DFT results

structurally reorganized variant of NH2- and NH-bearing amorphous Si3N4, one impact of a neutral 50 eV Ar atom, at 55° polar incidence onto a 0 K slab, trajectory passing 1.34 Å from H 2.4 Å below the top and 1.36 Å from N 3.0 Å below the top
functional: RPBE molecular dynamics
remark: not checked against measurements; one trajectory, not a mean; a learned potential made the glass
number of original slab bonds still broken between the remaining atoms after relaxation: 1
number of bonds formed in the slab between the remaining atoms after relaxation: 1

La-for-Ti substitution in amorphous TiN, mean value over the sites sampled
functional: PBEsol on r2SCAN geometries
remark: not checked against measurements; a learned potential made the glass; some hops differ from the host atom's; sites were chosen for an easy hop of the host's atom
E_b(solute–V_Ti), neighbouring pair, positive for attraction: 1.24 eV
activation energy offset from titanium self-diffusion by vacancy hopping (migration energy difference minus vacancy binding energy): -1.95 eV

the asymmetric 60° grain boundary (-3 3 -4)/(0 3 -1) in θ-CuAl2
functional: r2SCAN meta-GGA
V_xs/A: 0.06 angstrom

Mo(110), with half a layer of O in threefold hollows (2×1), C atom (in C8H21N2Si; bonded to 3 H and C; one of 4 alike) of reacted SiH2(NEt2)2 (split into C8H21N2Si (on O) and H (on Mo)), coverage 0.55 per nm²
functional: r2SCAN ΔSCF on r2SCAN+rVV10 geometries
remark: not checked against measurements; other products may be lower; the hole is probably overscreened in this small cell
core-level C 1s binding-energy shift (relative to C bonded to 3 H and C in gaseous SiH2(NEt2)2, after adding the adsorbate-free surface's work function): -0.10 eV
final-state (screening) part of the C 1s shift (relative to C bonded to 3 H and C in gaseous SiH2(NEt2)2, after adding the adsorbate-free surface's work function): -1.02 eV

indium gallium oxide (amorphous, 2 In per 1 Ga), In atom (bonded to 5 O at 2.06 to 2.19 Å), quenched, defect-free, sample ID 4
functional: HSE06 on r2SCAN geometries
remark: such values missed their lab check, which had only other elements; a learned potential made the glass
nuclear quadrupole interaction constant C_Q(¹¹⁵In): -165 MHz

indium gallium oxide (amorphous, 1 In per 1 Ga), O atom (bonded to 1 In and 2 Ga at 1.84 to 2.15 Å), quenched, defect-free, sample ID 7
functional: HSE06 on r2SCAN geometries
remark: such values missed their lab check; a learned potential made the glass
oxygen-17 quadrupolar coupling C_Q: 5.46 MHz

Ag replacing one Pd atom in isolated 1L pentagonal PdS2
functional: r2SCAN+rVV10
remark: such values missed their lab check
(0/+1) level relative to the valence band maximum: -0.04 eV
(0/+1) level's depth below the conduction band minimum: 1.48 eV
position of the +1/0 defect transition level relative to E_vac: -5.80 eV
(-1/0) level relative to the valence band maximum: 1.40 eV
(-1/0) level's depth below the conduction band minimum: 0.04 eV
position of the 0/-1 defect transition level relative to E_vac: -4.35 eV

RuTi (space group Pm-3m, No. 221), vacancy-assisted Sc migration, begun from Sc on an Ru site and an Ru vacancy, lowest pair configuration with Sc relocated to an Ti site
functional: r2SCAN meta-GGA
remark: not checked against measurements; a structure wasn't relaxed in its final electronic state; may not be converged with the cell's size; the host rearranges differently round the pair and the lone vacancy
solute–vacancy binding energy (positive = attractive): 0.72 eV

an extra Ti atom in porous organosilicate glass (SiCOH) with two methyl groups to three Si, Fermi level at mid-gap
functional: DD-PBE0 on r2SCAN geometries
remark: not checked against measurements; the glass is a bond-switching model; a higher charge may be more stable
minimum-energy charge state q: 2 e

w-aluminium nitride, Mg at an interstitial site, 1e20 neutral defects per cm³ at 300 K, in the relaxation time approximation
functional: HSE06 (partly with r2SCAN force constants) + T-matrix and Boltzmann transport
remark: the same calculation in r2SCAN missed its lab check
cut-off frequency below which phonon modes account for 50% of the lattice heat conduction: 2.6 THz
phonon mean free path at 50% cumulative thermal conductivity: 890 nm

bare amorphous Al2O3, Cl atom (in BCl2; bonded to B, and to Al of the surface) of reacted BCl3 (split into BCl2 (on Al and O) and Cl (on Al)), coverage 0.90 per nm²
functional: r2SCAN on r2SCAN+rVV10 geometries
remark: one small patch, and a learned potential made the glass; other products may be lower
Q_Bader of Cl (ground state): -0.72 e
q_Bader(Cl) with the core hole (hole charge included): 0.03 e
number of electrons gained by the adsorbate on core-hole formation from Bader analysis, which overestimates the charge transfer: 0.18

cubic yttrium(III) oxide (space group Ia-3, No. 206), Ca atom occupying an Y lattice site next to a Si atom occupying an Y lattice site, charge 0, C1 symmetry, local vibrational mode: the 2nd highest of 4, mainly a stretch of O-Si
functional: r2SCAN meta-GGA
remark: its lab check passed, but had no case like this
harmonic wavenumber: 772 cm⁻¹
harmonic vibrational frequency with silicon-30 substituted for the defect's silicon-28 atom: 763 cm⁻¹
harmonic wavenumber after ¹⁶O → ¹⁸O isotopic substitution of one oxygen atom 1.69 Å from the defect's silicon: 751 cm⁻¹

elemental silicon (space group Fd-3m, No. 227), Mn interstitial at the Lomer dislocation, Burgers vector 1/2⟨110⟩, line along ⟨110⟩, glide plane (001), core structure: 5/7 ring, one defect per 15.4 Å of line
functional: r2SCAN meta-GGA
remark: the crystal between the cell's cores is strongly sheared
distance between manganese and its closest atom in the bulk, charge +1: 2.42 angstrom
net charge on the manganese atom from Löwdin population analysis, for the bulk defect with total charge +1: 0.80 e
m_Hirshfeld(Mn) in the bulk, q = +1: 3.27 Bohr magnetons

zinc-blende gallium(III) arsenide, S atom occupying an As lattice site next to a Si atom occupying a Ga lattice site, charge 0, C3v symmetry, atom: the defect's S, with 3 Ga as neighbours
functional: r2SCAN meta-GGA
on-site IFC along the stiffest principal axis (rest of the lattice fixed): 10.5 eV/Å²
intermediate principal value of the onsite force-constant tensor Φ_ii (all other atoms clamped): 10.5 eV/Å²
lowest eigenvalue of the single-atom Hessian (all other atoms frozen): 1.96 eV/Å²

4H-SiC (P63mc) with O on 1.56% of the Si sites (7.6×10²⁰ cm⁻³), periodic array of neutral dopants, site beside 4 C (hexagonal), at the undoped r2SCAN lattice, site symmetry m, no spin-orbit coupling
functional: TASK on r2SCAN geometries
remark: not checked against measurements; another form is close in energy, and other methods may prefer it
calculated mean energy of the 2nd-lowest spin-minority impurity band within the band gap above the VB edge: 2.52 eV
calculated lower band edge of the second-lowest minority-channel impurity band in the gap above E_V: 2.45 eV
calculated upper edge of the second-lowest minority-spin in-gap impurity band relative to the VBM: 2.68 eV
band filling of the second-lowest minority-channel impurity band inside the gap: 0.0 %
percentage of the second-lowest minority-spin in-gap impurity band on O: 11 %
projected weight on the oxygen dopant's neighbours of the second-lowest minority-spin impurity band in the band gap: 50 %

trimolybdenum silicide (space group Pm-3n, No. 223), vacancy-assisted Ga migration, Mo-site species + V_Mo pair, chemical-potential range cut off by elemental precipitation or spontaneous vacancies, stability against other compounds not imposed
functional: r2SCAN meta-GGA
remark: this method missed its lab check; an upper bound; diffusion in real samples may be far faster
activation energy of diffusion with equilibrium vacancies, Mo-rich: 4.00 eV
activation energy of diffusion with equilibrium vacancies, Si-rich: 3.56 eV